Computed values

Q: What does r²SCAN give for Ce-doped t-HfO₂ (P42/nmc, 25% Ce on cation sites) (stress-free, one quasi-random Hf24Ce8O64 cell) (remark: the same calculation in r2SCAN+rVV10 missed its lab check; the tetragonal cell is distorted, and is tetragonal only on average; the cell is held, and may deform if free; linear only in small fields; functionals disagree widely)?
A: The average low-frequency dielectric constant at constant strain is 40.9, the smallest principal static relative permittivity, strain-clamped is 23.3, the intermediate principal component of the static permittivity tensor (clamped) is 38.5 and the largest principal static dielectric constant at fixed strain is 60.9.

Task: estimate the GGA-PBEsol result for Sn-substituted rutile TiO₂ (1 Sn_Ti per 8-f.u. cell) ((001) film at 0% biaxial strain, space group C2/m, the ideal rutile cell's axes a ≤ b, single domain at 0 K and fixed strain) (remark: the same calculation in r2SCAN+rVV10 missed its lab check; undoped rutile TiO2 comes out much too soft).
Answer: ⟨εs⟩ 282, out-of-plane static dielectric constant 286, εs along a 280, total (electronic + ionic) dielectric constant along b 280 and static permittivity parallel to the c axis 286

Task: estimate the GGA-PBEsol result for the P21/c monoclinic phase of ZrO₂ with Ce dopants occupying 12.5% of cation sites (clamped to the polar phase's (111) plane at +2% biaxial strain, in its own lowest orientation, one quasi-random Zr28Ce4O64 cell) (remark: not checked against measurements).
Answer: average low-frequency dielectric constant at constant strain 24.4, zero-frequency out-of-plane permittivity, strain-clamped, with long axis roughly 55° and twofold axis roughly 55° from the film normal and the normal in the obtuse monoclinic angle 25.1, mean electronic dielectric constant 5.79, smallest principal static relative permittivity, strain-clamped 21.3, intermediate principal component of the static permittivity tensor (clamped) 25.3 and largest principal static dielectric constant at fixed strain 26.7

Task: estimate the GGA-PBEsol result for rutile-phase TiO₂ ((101) film at -3% biaxial strain, space group P21/c, the ideal rutile cell's axes, single domain at 0 K and fixed strain) (remark: the same calculation in r2SCAN+rVV10 missed its lab check; undoped rutile TiO2 comes out much too soft).
Answer: ⟨εs⟩ 299, out-of-plane static dielectric constant 540, εs along a 307, total (electronic + ionic) dielectric constant along b 199 and static permittivity parallel to the c axis 392

Q: What does r²SCAN give for neodymium-doped tetragonal ZrO₂ (space group P42/nmc) with Nd on 12.5% of its cation sites and compensating vacancies on 3.12% of its O sites (stress-free, one quasi-random Zr28Nd4O62 cell) (remark: the same calculation in r2SCAN+rVV10 missed its lab check)?
A: The average low-frequency dielectric constant at constant strain is 39.1, the smallest principal static relative permittivity, strain-clamped is 25.2, the intermediate principal component of the static permittivity tensor (clamped) is 40.0 and the largest principal static dielectric constant at fixed strain is 52.0.

Task: estimate the LDA result for polar orthorhombic ZrO₂ (space group Pca2_1) with 3.12% of the cations replaced by Al and 3.12% by Ta (stress-free, one quasi-random Zr30AlTaO64 cell).
Answer: average low-frequency dielectric constant at constant strain 24.9, κ along the long axis a (static, fixed strain) 21.2, clamped static relative permittivity along b 27.1 and static k value along the polar c axis at fixed strain 26.5

Task: estimate the LDA result for monoclinic (P21/c) Hf0.5Zr0.5O2 with Si on 6.25% of the cation sites (clamped to the polar phase's (001) plane at -3% biaxial strain, in its own lowest orientation, one quasi-random Hf15Zr15Si2O64 cell) (remark: not checked against measurements; the monoclinic phase is strongly distorted).
Answer: average low-frequency dielectric constant at constant strain 18.5, static εzz at fixed strain, z along the film normal, the long axis along z and the twofold axis normal to z 17.1, mean electronic dielectric constant 5.07, smallest principal static relative permittivity, strain-clamped 16.4, intermediate principal component of the static permittivity tensor (clamped) 17.5 and largest principal static dielectric constant at fixed strain 21.7

Task: estimate the LDA result for rutile TiO₂–HfO₂ with (100) superlattice ordering (2 and 2 cation planes in turn, stress-free, space group Pc, the ideal rutile cell's axes, single domain at 0 K and fixed strain) (remark: the same calculation in r2SCAN+rVV10 missed its lab check; the cell is polar, so this may be a frozen ferroelectric's response; undoped rutile TiO2 comes out much too soft).
Answer: ⟨εs⟩ 40.2, ε⊥(ω = 0) normal to the layers 37.7, εs along a 37.7, total (electronic + ionic) dielectric constant along b 42.6 and static permittivity parallel to the c axis 40.3

Task: estimate the GGA-PBEsol result for 6.25 cat.% Gd + 3.12 cat.% Ge co-doped tetragonal ZrO₂ (P42/nmc) with compensating O vacancies on 1.56% of O sites (stress-free, one quasi-random Zr29Gd2GeO63 cell) (remark: the same calculation in r2SCAN+rVV10 missed its lab check).
Answer: average low-frequency dielectric constant at constant strain 37.0, smallest principal static relative permittivity, strain-clamped 23.5, intermediate principal component of the static permittivity tensor (clamped) 41.3 and largest principal static dielectric constant at fixed strain 46.1

Q: What does r2SCAN+rVV10 give for barium-doped tetragonal HfO₂ (space group P42/nmc) with Ba on 3.12% of its cation sites and compensating vacancies on 1.56% of its O sites (stress-free, one quasi-random Hf31BaO63 cell) (remark: this method missed its lab check; the tetragonal cell is distorted, and is tetragonal only on average)?
A: The average low-frequency dielectric constant at constant strain is 34.0, the smallest principal static relative permittivity, strain-clamped is 26.8, the intermediate principal component of the static permittivity tensor (clamped) is 30.7 and the largest principal static dielectric constant at fixed strain is 44.5.

Q: What does r2SCAN+rVV10 give for Ge-doped polar orthorhombic ZrO₂ (Pca2₁) with Ge on 6.25% of cation sites ((111) film at -2% biaxial strain, one quasi-random Zr30Ge2O64 cell) (remark: not checked against measurements)?
A: The average low-frequency dielectric constant at constant strain is 27.8, the out-of-plane static relative permittivity of the film, strain-clamped is 30.6, the mean electronic dielectric constant is 4.99, the κ along the long axis a (static, fixed strain) is 19.8, the clamped static relative permittivity along b is 27.4 and the static k value along the polar c axis at fixed strain is 36.3.

Task: estimate the r2SCAN+rVV10 with PBEsol's Born charges and ε∞ result for perovskite SrHfO3 ((001) film at 0% biaxial strain, space group Pnma, pseudocubic axes a ≤ b, single domain at 0 K and fixed strain) (remark: not checked against measurements).
Answer: ⟨εs⟩ 27.6, out-of-plane static dielectric constant 27.2, εs along a 27.1, total (electronic + ionic) dielectric constant along b 28.6 and static permittivity parallel to the c axis 27.2